{"compound": "transition state for diffusion of O into the Mo/Si-terminated tetragonal MoSi2(110) surface", "system": "adsorbed O at 5.6 nm⁻² (3/cell), least-bound atom only, rest left on the surface, connecting its best site in the top 2.15 Å with its best site 2.15–4.3 Å into the slab", "method": "rev-vdW-DF2", "Δz of O from the topmost clean-surface atoms (positive outward) [Å]": -2.97, "d_min(O–Si) [Å]": 1.84, "d_min(O–Mo) [Å]": 2.04, "distance from O to its nearest O neighbor in the adlayer [Å]": 4.54, "q_Bader(O) [e]": -1.65}
{"compound": "Co/Si-terminated CoSi2(110) with O in a subsurface interstitial position", "system": "O in its lowest-energy position at depths up to 2.15 Å, 1.2 atoms nm⁻²", "method": "rev-vdW-DF2", "Δz of O from the topmost clean-surface atoms (positive outward) [Å]": -1.98, "d_min(O–Si) [Å]": 1.69, "d_min(O–Co) [Å]": 1.95, "q_Bader(O) [e]": -1.55}